First-principles data

## Ga$_{2}$AuPt$_{3}$Mg$_{4}$ (C2, #5)
DFT (PBEsol) results
volume: 18 Å^3/atom